Calculated properties

Within r2SCAN linear response, CrO6OsPb2 (P4/mmm) is found to have a magnon bandwidth by linear response of 251 meV, a Curie-Weiss temperature by linear response of -675 K and a magnon speed by linear response of 49.4 km/s.
Within r2SCAN, silicane (HSi) (P-3m1) is found to have a density of 1.39 g/cm³ and a cohesive energy of 3.47 eV/atom.